Task: estimate the r²SCAN+rVV10 result for MeSH adsorbed on TiN(111), with a full layer of NH in the places of the next N (molecular adsorption, coverage 1.08 nm⁻²) (remark: an idealized termination).
Answer: shortest nonbonded distance from adsorbate H to surface H 2.04 Å, largest change in S-H bond length on adsorption 0.007 Å, largest change in S-C bond length on adsorption 0.002 Å and largest change in C-H bond length on adsorption 0.002 Å